Computed values

We ran RPBE//r2SCAN+rVV10 on the reaction Ga (adatom) + Al (top layer) → Ga (top layer) + Al (adatom) (an adatom's exchange into the top layer) on clean AlAs(110) (1.36 nm² cell) (remark: not checked against measurements) and found that its reaction energy is 0.62 eV.
We ran optB88-vdW//rev-vdW-DF2 on loss of one Cl atom from adsorbed SiCl3CH3 to the surface, forming SiCl2CH3* and Cl*, on Si-terminated NiSi2(111) (remark: not checked against measurements) and found that its ΔrE for separately adsorbed species is -0.91 eV.
We ran rev-vdW-DF2 on HCOOH(ads) → COOH(ads) + H(ads) on Mo(110) at a Br precoverage of 5.3 nm⁻² (A = 1.12 nm²) (remark: not checked against measurements; the layer rearranges into a higher form than its reference, and a lower one may exist) and found that its ΔrE for separately adsorbed species is -0.59 eV.
We ran ωB97M-V//r2SCAN+rVV10 on the reaction imidazole → N2C3H3* + H* (by N-H scission, opening one of the surface's Si-N bonds) on amorphous Si3N4 film surface with NH2 and NH site densities of 4.3 and 4.3 nm⁻², respectively (supercell area of 1.16 nm²) (remark: not checked against measurements; its edge-sharing tetrahedra may be unusually reactive; one patch of a glass that a learned potential made; the slab has a lower form) and found that its reaction energy to the adsorbed products relative to the separated reactants (annealed surface) is -0.79 eV.
When the elementary step CH3CH2CH2* → CH3CH2CH* + H* at the Al/Sc-terminated (111) surface of Al3Sc is calculated with optB88-vdW//rev-vdW-DF2 (remark: not checked against measurements), the ΔrE for separately adsorbed species is -0.37 eV.
We ran rev-vdW-DF2 on the decomposition of surface-bound O3 to surface-bound O2 and oxygen adatom on Ru(10-15) (remark: not checked against measurements) and found that its ΔrE for separately adsorbed species is -3.34 eV.
When the reaction SiH2Cl2(g) → SiH2Cl* + Cl* (dissociative adsorption; the two halves go to facing atoms of two dimer rows) at whichever two nearby dimer atoms give the lowest path (bare Si and bare Si) on clean Si(001)-2×1 with +3.0% in-plane biaxial strain (surface supercell of 2.51 nm²) is calculated with HSE06-D3(BJ)//r2SCAN+rVV10 (remark: not checked against measurements; a bare dimer is flat rather than buckled in some state; its electronic state is in doubt; on this stretched face a flat dimer may be lower), the E_rxn (product vs. separated reactants) is -2.34 eV.
When the reaction MoO2Cl2 → MoOCl2* + O* at a full inhibitor layer of pyridine (bound by pyridine → C5H4N* + ½ H2; 4.7 per nm²) on W (110), bare (supercell area of 1.48 nm²) is calculated with optB88-vdW//r2SCAN+rVV10 (remark: not checked against measurements; the inhibitors move aside, over an unknown barrier), the reaction energy from the separated reactants to the adsorbed products is -1.10 eV.
When SiClI2(ads) → SiI2(ads) + Cl(ads) on Si-terminated tetragonal MoSi2(112) is calculated with optB88-vdW//rev-vdW-DF2 (remark: not checked against measurements; a pose with a barely broken bond is lower), the ΔrE for separately adsorbed species is -0.45 eV.
When the reaction Ni(tmeda)Cl* + Al(C2H5)3Cl* → Ni(tmeda)(C2H5)Cl* + Al(C2H5)2Cl* on Al/Ni-terminated NiAl(110) (tmeda: tetramethylethylenediamine) is calculated with rev-vdW-DF2 (remark: this method puts whole depositions too far uphill), the ΔrE for separately adsorbed species is 0.36 eV.
When the conversion of adsorbed CH3N(CH3)CH2C(CH2)O and adsorbed oxygen into adsorbed CH3N(CH3)CHC(CH2)O and adsorbed OH on Cu(111) is calculated with optB88-vdW//rev-vdW-DF2 (remark: not checked against measurements), the ΔrE for separately adsorbed species is -0.13 eV.
We ran r2SCAN+rVV10 on the reaction O-H* + Hf(OtBu)4 → O-Hf(OtBu)3* + tBuOH (Hf(OtBu)4 = tetrakis(tert-butoxo)hafnium) at a full inhibitor layer of acetic acid (bound by AcOH + OH* → C2H3O2* + H2O; 6.7 per nm²), less one molecule per cell, on OH-terminated amorphous HfO2 (6.7 OH nm⁻²) (supercell area of 1.19 nm²) (remark: not checked against measurements; a surface atom is drawn up, over an unknown barrier; one patch of a glass that a learned potential made) and found that its reaction energy from the separated reactants to the adsorbed products is -0.43 eV and its ΔE, separated reactants → separated products is -0.14 eV.
We ran r2SCAN+rVV10//rev-vdW-DF2 on the conversion of adsorbed C2H5 and adsorbed oxygen into adsorbed C2H4 and adsorbed OH on Pt(111) (remark: not checked against measurements) and found that its ΔrE for separately adsorbed species is -0.26 eV.
We ran RPBE//rev-vdW-DF2 on the dissociation of Co(acac)2* into Co(acac)* and acac* on the Co(0001) surface (acac: acetylacetonate) (remark: this method puts whole depositions too far uphill) and found that its ΔrE for separately adsorbed species is 0.00 eV.
When the reaction Ta(N(CH3)2)* + H* → Ta* + HN(CH3)2* on Al-terminated Al3Ta(110) is calculated with rev-vdW-DF2 (remark: this method puts whole depositions too far uphill), the ΔrE for separately adsorbed species is 0.38 eV.
When Ti(NH3)Cl2* dissociation into TiCl2* and NH3* on the N/Ti-terminated TiN(100) surface is calculated with optB88-vdW//rev-vdW-DF2 (remark: this method puts whole depositions too far uphill), the ΔrE for separately adsorbed species is 0.05 eV.
We ran RPBE//r2SCAN+rVV10 on the reaction Cl* + H* → HCl(g) (recombinative desorption) at neighbouring atoms of two dimers in one row (Ge-Cl and Ge-H) on otherwise H-covered Ge(001)-2×1, with one C atom as the first atom's partner in its dimer (2.56 nm² cell) (remark: not checked against measurements) and found that its reaction energy to the separated products is 1.66 eV.
We ran RPBE//rev-vdW-DF2 on the decomposition of adsorbed SiH2N(C(CH3)(NCH(CH3)2))(CH(CH3)2) to adsorbed SiHN(C(CH3)(NCH(CH3)2))(CH(CH3)2) and an adsorbed hydrogen atom on the Ni termination of δ-Ni2Si(100) (indexed with b < a < c) (remark: not checked against measurements) and found that its ΔrE for separately adsorbed species is 0.01 eV.
We ran rev-vdW-DF2 on Ni(CO)4(ads) → Ni(CO)3(ads) + CO(ads) on NiSi(010) (Ni–Si termination, axis order b < a < c) (remark: this method puts whole depositions too far uphill) and found that its ΔrE for separately adsorbed species is -0.80 eV.
When the reaction [C2H2N3]* + Hf(NMe2)4 → NMe2* + [C2H2N3]Hf(NMe2)3 (Hf(NMe2)4 = tetrakis(dimethylamido)hafnium) at a full inhibitor layer of 1,2,4-triazole (bound by triazole + OH* → C2H2N3* + H2O; 3.4 per nm²) on OH-terminated amorphous SiO2 (4.1 OH nm⁻²) (supercell area of 1.45 nm²) is calculated with ωB97M-V//r2SCAN+rVV10 (remark: not checked against measurements; one patch of a glass that a learned potential made; the slab has a lower form), the reaction energy from the separated reactants to the adsorbed products is -1.90 eV and the ΔE, separated reactants → separated products is -0.77 eV.
When loss of one H atom from adsorbed SiHCH2CHCH2 to the surface, forming SiCH2CHCH2* and H*, on Si-terminated CoSi2(111) is calculated with optB88-vdW//rev-vdW-DF2 (remark: not checked against measurements), the ΔrE for separately adsorbed species is -0.08 eV.
We ran RPBE//rev-vdW-DF2 on CHCHCH* → C2H2* + CH* over the Si-terminated (011) facet of IrSi (b < a < c) (remark: not checked against measurements) and found that its ΔrE for separately adsorbed species is 1.38 eV.
We ran optB88-vdW//rev-vdW-DF2 on the reaction hfac* + HI* → Hhfac* + I* on Ir(111) (Hhfac: hexafluoroacetylacetone (enol), hfac: hexafluoroacetylacetonate) (remark: not checked against measurements) and found that its ΔrE for separately adsorbed species is -1.73 eV.
When loss of one H atom from adsorbed Ti(C2H5)(CH3)Cl2 to the surface, forming Ti(C2H4)(CH3)Cl2* and H*, on Al-terminated Al3Ti(110) is calculated with optB88-vdW//rev-vdW-DF2 (remark: this method puts whole depositions too far uphill), the ΔrE for separately adsorbed species is 0.35 eV.
We ran r2SCAN+rVV10//rev-vdW-DF2 on the reaction dmbd* → CH3C(CH2)C(CH2)CH2* + H* on Al-terminated RuAl(100) (dmbd: 2,3-dimethylbutadiene) (remark: not checked against measurements) and found that its ΔrE for separately adsorbed species is 0.53 eV.
We ran optB88-vdW//rev-vdW-DF2 on the reaction cyclo[CH2CH2CH2CH2CH]* → cyclo[CH2CH2CH2CHCH]* + H* on Si-terminated HfSi(210) (axes b < c < a) (remark: not checked against measurements) and found that its ΔrE for separately adsorbed species is -0.03 eV.
When the reaction Ir(EtCp)* → Ir(cyclo[C(CHCH3)CHCHCHCH])* + H* on Al/Ir-terminated IrAl(110) is calculated with RPBE//rev-vdW-DF2 (remark: this method puts whole depositions too far uphill), the ΔrE for separately adsorbed species is 0.34 eV.
We ran optB88-vdW//rev-vdW-DF2 on loss of one N atom from adsorbed CH3C(CH2)(CH3)N to the surface, forming CH3C(CH2)CH3* and N*, on Si-terminated TaSi2(10-12) (remark: not checked against measurements; the surface itself rearranges) and found that its ΔrE for separately adsorbed species is 0.23 eV.
We ran r2SCAN+rVV10//rev-vdW-DF2 on the decomposition of surface-bound BCl2 to surface-bound BCl and chlorine adatom on Rh(111) (remark: not checked against measurements; the slab's lower magnetic state isn't used) and found that its ΔrE for separately adsorbed species is -1.03 eV.
We ran rev-vdW-DF2//r2SCAN+rVV10 on the etch step *AlF3 + HF(g) → *AlF3-F + H (on 1 O) (HF splitting its H-F bond) on fluorinated α-Al2O3(1-102), with 8.2 terminal F and 8.2 bridging F per nm² (in-plane cell area of 1.22 nm²) (remark: not checked against measurements; a surface atom is also pulled from its site; other bonds change too; the product isn't quite the equation's; the surface is metastable, as it has a lower form) and found that its energy of reaction (infinitely separated reactants to product) is -1.35 eV.
We ran rev-vdW-DF2 on dissociation of cyclic CH(SiCl3)CHCHCHCH* into (Cp)* + SiCl3* on Co/Si-terminated CoSi(100) (remark: not checked against measurements) and found that its ΔrE for separately adsorbed species is -0.92 eV.
We ran r2SCAN+rVV10//rev-vdW-DF2 on the elementary step CO_ads → C_ads + O_ads at the Si-terminated Mo3Si(110) surface (remark: not checked against measurements) and found that its ΔrE for separately adsorbed species is 0.72 eV.